Calculated properties

Task: estimate the r2SCAN+rVV10 with HSE06 band edges result for a titanium substitutional on vanadium (Ti_V) in α-vanadium pentoxide in Pmmn.
Answer: transition level above valence band (+2/+1) 1.25 eV, transition level above valence band (+1/-1) 1.53 eV and transition level below conduction band (+1/-1) 1.73 eV

Q: What does r2SCAN with HSE06 band edges give for a magnesium substitutional on indium (Mg_In) in ordered In0.5Al0.5N in Pmc2_1 (remark: further charges may be stable)?
A: The transition level above valence band (0/-1) is 0.58 eV and the transition level below conduction band (0/-1) is 1.92 eV.

Task: estimate the DFT-r2SCAN result for the (301) surface of Co-Zn compound Co8Zn in I4/mmm (Co8Zn-terminated, with Co8Zn beneath).
Answer: tensile surface stress averaged over directions 2.6 N/m

Task: estimate the r2SCAN+rVV10 with HSE06 band edges result for a selenium antisite on the tellurium site (Se_Te) in ordered ZnTe0.25Se0.75 in P-43m (growth conditions most conducive to defect formation) (remark: Its formation energy is below zero at every Fermi level, so either the crystal takes up this defect in bulk, or a competing phase that would limit it isn't listed).
Answer: formation energy with Fermi level in mid gap -0.12 eV

Task: estimate the DFT-HSE06 result for a sulfur substitutional on oxygen (S_O) in Te3SeO8 in P-1 (2i Wyckoff site with reduced coordinates (0.32, 0.36, 0.07)) (remark: further charges may be stable).
Answer: transition level above valence band (-2/-4) 2.68 eV and transition level below conduction band (-2/-4) 1.29 eV

Task: estimate the r2SCAN with HSE06 band edges result for a missing oxygen atom (v_O) in ordered Ba0.5Sr0.5O in R-3m (remark: further charges may be stable).
Answer: transition level above valence band (+2/+1) 2.60 eV and transition level below conduction band (+2/+1) 1.40 eV

Task: estimate the r2SCAN+rVV10 with HSE06 band edges result for interstitial oxygen (O_i) in Bi(HSeO3)(SeO3) in Cc (growth conditions most conducive to defect formation) (remark: further charges may be stable).
Answer: formation energy with Fermi level in mid gap 0.88 eV

Task: estimate the DFT-r2SCAN result for the (10-11) surface of Rb2Pb(SeO4)2 in R-3m (terminated by half a layer of Pb, with Rb beneath, from the bulk band edges).
Answer: electron affinity 1.65 eV

Q: What does r2SCAN with HSE06 band edges give for a nitrogen substitutional on oxygen (N_O) in GeNb2O6 in Cc (under growth conditions most conducive to the defect, on the 4a site at (0.06, 0.08, 0.29))?
A: The formation energy with Fermi level in mid gap is 1.99 eV.

Task: estimate the DFT-HSE06 result for the complex formed by interstitial oxygen and a silicon antisite on the nitrogen site (O_i–Si_N) in β-silicon nitride in P6_3/m (remark: Si_N–O_i can rearrange into a lower defect; the host may rearrange around O_i(-2)).
Answer: binding energy (positive if they attract) (Si_N(+1) + O_i(-2) → Si_N–O_i(-1)) 3.25 eV and binding energy (positive if they attract) (Si_N(-1) + O_i(-2) → Si_N–O_i(-3)) -0.01 eV

Q: What does r2SCAN on a learned potential's paths give for migration of the aluminum interstitial in Mn-Al compound MnAl12 in Im-3 (path: the easiest)?
A: The migration barrier is 0.77 eV.

Q: What does r2SCAN with HSE06 band edges give for interstitial H in LaPdSbO6 in P312 (in equilibrium with the phases into which the crystal would decompose)?
A: The formation energy with Fermi level at valence band top (charge +1) is -1.42 eV, the formation energy with Fermi level at valence band top (charge 0) is 0.94 eV and the formation energy with Fermi level at valence band top (charge -1) is 4.04 eV.

Q: What does DFT-HSE06 give for a carbon substitutional on antimony (C_Sb) in lithium holmium antimonide (Li3HoSb2) in P-3m1 (remark: 4f levels left out)?
A: The transition level above valence band (0/-1) is 0.00 eV and the transition level below conduction band (0/-1) is 0.14 eV.

Task: estimate the r2SCAN+rVV10 with HSE06 band edges result for a missing selenium atom (v_Se) in AgIn3P2Se2 in P-4m2 (growth conditions most conducive to defect formation) (remark: further charges may be stable).
Answer: formation energy with Fermi level in mid gap 1.82 eV

Task: estimate the r2SCAN with HSE06 band edges result for interstitial barium (Ba_i) in barium aluminum oxide (Ba3Al4O9) in P-1 (growth conditions most conducive to defect formation) (remark: further charges may be stable).
Answer: formation energy with Fermi level at valence band top (charge +2) -5.74 eV

Task: estimate the DFT-r2SCAN result for strontium orthogermanate in P2_1/c.
Answer: formation energy -2.75 eV/atom

Task: estimate the DFT-r2SCAN result for the (101) surface of BaZnPF in P4/nmm (Ba-terminated, with ZnF beneath).
Answer: outer atoms move out from slab middle (Ba) -0.08 Å

Q: What does DFT-HSE06 give for Be vacancy in zinc-blende BeSe in F-43m?
A: The transition level above valence band (-1/-2) is 1.40 eV and the transition level below conduction band (-1/-2) is 2.09 eV.

Q: What does r2SCAN+rVV10 with HSE06 band edges give for interstitial tellurium (Te_i) in tetradymite (Bi2Te2S) (remark: further charges may be stable)?
A: The unpaired electrons (charge +4) is 0.00, the unpaired electrons (charge +1) is 1 and the unpaired electrons (charge 0) is 0.00.

Task: estimate the DFT-HSE06 result for C on Si's site next to interstitial Cl in diamond cubic Si in Fd-3m (remark: shallow levels aren't counted).
Answer: highest stable charge 1 e and lowest stable charge -1 e

Q: What does DFT-HSE06 give for the (100) surface of Ba2As2S5 in Pca2_1 (terminated by S (out of AsS), with As (out of AsS) and S beneath, from the bulk band edges)?
A: The electron affinity is 3.80 eV.

As measured, Ni (Fm-3m) has a work function of 5.35 eV.
Q: What does DFT-r2SCAN give for the (0001) surface of nickel in P6_3/mmc (Ni-terminated, with Ni beneath)?
A: The work function is 4.87 eV.

Q: What does DFT-r2SCAN give for the (111) surface of kappa-Co3AlC (Co3Al-terminated, with C beneath)?
A: The work function is 4.64 eV.

Task: estimate the DFT-r2SCAN result for the (101) surface of Sc-Zr-Co-Al compound ScZrCo2Al in Imm2 (Al-terminated, with Zr beneath).
Answer: work function 4.15 eV